According to GGA-PBEsol, a (001) thin film of silicon dioxide (SiO₂) (approximately 9 Å thick) has a theoretical smallest direct gap of 3.655 eV.